Calculated properties

1. FeTaO2Se2 (Cmmm): LDA (remark: not the ground state) maximum local spin moment 2.821 Bohr magnetons
2. chromium(III) fluoride (CrF3) (R-3c): r²SCAN maximum local spin moment 2.863 Bohr magnetons; vs measured: ordered moment 3 μB (rhombohedral VF3 type, for Cr, neutron diffraction)
3. In2Eu3O5F2 (I4/mmm), lattice fixed to that of Ba3In2O5F2: LDA+U maximum local spin moment 6.775 Bohr magnetons
4. Cr3CuN (P-4m2), on the lattice of Cr3AgN: HSE03 maximum local spin moment 2.709 Bohr magnetons
5. Nb2Mn3O8 (C2/c): PBE+U maximum local spin moment 4.570 Bohr magnetons
6. K2NiO2 (I4/mmm): PW91 maximum local spin moment 1.263 Bohr magnetons
7. CrCo4SrO7 (Cmc21): PBE+U maximum local spin moment 2.920 Bohr magnetons
8. vanadium(II) bromide (VBr2) (P-3m1), lattice fixed to that of VI2: LDA (VWN) maximum local spin moment 2.605 Bohr magnetons
9. Mn4LiO8 (R-3m): PBEsol maximum local spin moment 2.620 Bohr magnetons
10. Cs2Co2ZnO4 (C2/c): r²SCAN maximum local spin moment 2.530 Bohr magnetons
11. Al2Eu4Si3 (P63/mmc): PBE+U maximum local spin moment 6.820 Bohr magnetons
12. cubic perovskite barium manganite: PBE maximum local spin moment 2.530 Bohr magnetons; vs measured: BaMnO3 (hexagonal, P63/mmc): ordered moment 3 μB (for Mn, 1.8 K)
13. WGdO4Cl (C2/m): PBE+U maximum local spin moment 6.840 Bohr magnetons
14. VHfO4 (Cmmm), at a pressure of 8 GPa: r²SCAN maximum local spin moment 1.007 Bohr magnetons
15. CrMnCsF6 (Imma): PBE+U maximum local spin moment 4.670 Bohr magnetons
16. Sn2Rh2Cr3 (P63/mmc): PBE maximum local spin moment 2.750 Bohr magnetons